DFT results

r2SCAN+rVV10 run on BaAu2Bi2 [P4/nmm] finished: density = 11.03 g/cm³, energy above competing phases = 12 meV/atom, cohesive energy = 3.55 eV/atom, states at Fermi level = 0.40 per eV per atom
r²SCAN run on KBiSe2 [#166] finished: density = 5.51 g/cm³, energy above competing phases = -59 meV/atom, cohesive energy = 2.97 eV/atom
PBEsol run on YCo2H6 [#225] finished: density = 4.91 g/cm³, states at Fermi level = 0.30 per eV per atom
r2SCAN+rVV10 run on PbI2 [P42/nmc] finished: density = 6.17 g/cm³, energy above competing phases = 104 meV/atom, cohesive energy = 2.63 eV/atom; vs experiment: PbI2 (P-3m1): cohesive energy = 1.97 eV per atom; PbI2 (hexagonal (brucite type), P-3m1): density = 6.16 g/cm³
r²SCAN run on Sc2CO [#166] finished: density = 2.99 g/cm³, energy above competing phases = 499 meV/atom, cohesive energy = 6.25 eV/atom
r²SCAN run on Ca3(BO3)As [#167] finished: density = 3.30 g/cm³, energy above competing phases = 100 meV/atom, cohesive energy = 5.51 eV/atom
r2SCAN+rVV10 run on orthorhombic Ca2Si [Pnma] finished: density = 2.20 g/cm³, energy above competing phases = -44 meV/atom, cohesive energy = 3.64 eV/atom; vs experiment: density = 2.17 g/cm³ (PbCl2 type)
r²SCAN run on Mn3CuAg [P4/nmm] finished: density = 7.59 g/cm³, cohesive energy = 3.27 eV/atom, states at Fermi level = 0.50 per eV per atom
r²SCAN run on Li3AuH [Pm-3m] finished: density = 5.95 g/cm³, cohesive energy = 2.51 eV/atom, states at Fermi level = 0.254 per eV per atom
r²SCAN run on BaAgP [#194] finished: density = 5.84 g/cm³, energy above competing phases = -64 meV/atom, cohesive energy = 3.65 eV/atom
r²SCAN run on MoAl3 [#71] finished: density = 4.91 g/cm³, energy above competing phases = 44 meV/atom, cohesive energy = 4.41 eV/atom, states at Fermi level = 0.33 per eV per atom
r2SCAN+rVV10 run on KBeF3 [Pnma] finished: density = 2.51 g/cm³, energy above competing phases = 4 meV/atom, cohesive energy = 4.90 eV/atom
r²SCAN run on ScRh4Al6 [#187] finished: density = 5.99 g/cm³, cohesive energy = 5.12 eV/atom, states at Fermi level = 0.384 per eV per atom
optB86b-vdW run on boron nitride (BN) [#160] finished: density = 2.31 g/cm³; vs experiment: BN (phase not stated): density = 2.3 g/cm³ (ceramic, 298 K)
PBEsol run on PdAsS [#29] finished: density = 6.82 g/cm³, states at Fermi level = 0.57 per eV per atom
r²SCAN run on LiTlMoO4 [R3] finished: density = 4.84 g/cm³, energy above competing phases = 3 meV/atom, cohesive energy = 4.95 eV/atom